Calculated properties

formula, symmetry, case, theory, remark, result, experiment
UH2Br2, C2/m, -, r²SCAN+rVV10, -, volume 17.9 Å³/atom, -
D024 HfPd3 (0001), "P63/mmc, hexagonal", -, RPBE, "on the second side of (0001), next to Pd", barrier to splitting gaseous H2 in RPBE 0.39 eV; transition-state energy for splitting H2 in RPBE 0.39 eV, -
O-Ti2NbAl (110), -, -, r²SCAN, "on (110), O next to Ti, H to Nb and Ti", energy of H2O's fragments side by side in r2SCAN -2.62 eV, -
ScSbS3, "Pnma, orthorhombic", -, r²SCAN+rVV10, -, energy of formation -1.27 eV/atom, -
LaTaON2, "Fmmm, orthorhombic", -, HSE, -, calculated band gap 1.62 eV, "LaTaON2 (perovskite): optical gap = 2.0 eV (powder, from absorption onset wavelength, diffuse reflectance)"
KCuSe4, P212121, -, r²SCAN+rVV10, -, net moment 0.00 μB/atom, -
NdAsTe, Pnma, -, HSE, 4f levels left out, calculated band gap 0.46 eV, -
ordered AlSb0.5P0.5, "I-42d, tetragonal", interstitial O, "r²SCAN, against HSE06's band edges", -, "defect's acceptor level, above the valence-band top 0.76 eV; defect's deepest level, from the nearer band edge 0.86 eV", -
brownmillerite Sr2ScGaO5, -, -, r²SCAN, -, volume 14.2 Å³/atom, -
Mg2In2Te5 (magnesium indium telluride), "C2, monoclinic", (30-2) facet, r²SCAN, -, surface energy 0.36 J/m2, -
HfAl2 intermetallic, "Fd-3m, cubic", -, "r²SCAN, from the Fermi surface", -, mean plasma frequency 2.23 eV, -
FeCo4Al3 intermetallic, "P4/mmm, tetragonal", (110) facet, r²SCAN, "on (110), N next to Al and Co, H to Co", barrier to splitting adsorbed NH3 in r2SCAN 1.03 eV; barrier to splitting gaseous NH3 in r2SCAN 0.25 eV; energy of NH3's fragments side by side in r2SCAN -0.74 eV; transition-state energy for splitting NH3 in r2SCAN 0.25 eV, -
KCuSe (potassium copper selenide), "P63/mmc, hexagonal", (11-20) facet, r²SCAN, -, surface energy 0.39 J/m2, -
TlAg7Al8S16 (thallium silver aluminum sulfide), "P1, triclinic", no spin, r²SCAN, -, density 4.04 g/cm³; cohesive energy 3.95 eV/atom, -
Bi2MgO4 (bismuth magnesium oxide), "C2/m, monoclinic", -, r²SCAN+rVV10, -, net moment 0.00 μB/atom, -
HgGeSb2, "I-42d, tetragonal", -, HSE06+D3, -, energy of formation 0.11 eV/atom, -
Ti5Mn4Ag intermetallic, "P4/mmm, tetragonal", no spin, r²SCAN, -, shear modulus 52.2 GPa; Young's modulus 141 GPa, -
Er2PtS (erbium platinum sulfide), "Cmcm, orthorhombic", -, r²SCAN, 4f moments left out, net moment 0.00 μB/atom, -
TaBe intermetallic, "Cmcm, orthorhombic", -, GGA-PBEsol, -, bulk modulus 195 GPa, -
Gd2GaSn, Amm2, (111) surface, r²SCAN, -, surface energy 0.99 J/m2, -
SrMg8Cd15S24 (strontium magnesium cadmium sulfide), "P1, triclinic", -, r²SCANh, -, net moment 0.00 μB/atom, -
ThRh2Ge2 (thorium rhodium germanide), "I4/mmm, tetragonal", "(100) facet, slab: large", RPBE, -, adsorption energy of CO by RPBE -1.802 eV, -
Mn2Fe3Al4, C2/m, -, r²SCAN, -, shear modulus 68 GPa; Young's modulus 169 GPa, -
Er4Sb3Se, "R-3m, rhombohedral", -, r²SCAN+rVV10, -, bulk modulus 73 GPa, -